First-principles data

SevenNet-l3i5 (machine-learned potential) run on Sr3PbZr4Se12 (space group Pm) finished: enthalpy of formation = -1.45 eV per atom